{"compound": "self-trapped holes (a peroxide at charge +2) in amorphous In-Zn oxide (In:Zn = 5:1)", "method": "DFT-r2SCAN", "remark": "a learned potential made the glass; not checked against measurements, and a related check on crystals missed", "standard deviation among valence-band-edge sites of the +2/0 charge-state transition level [eV]": 0.24, "SD of ε(+2/0) − E_VBM over sites at the valence band top [eV]": 0.27}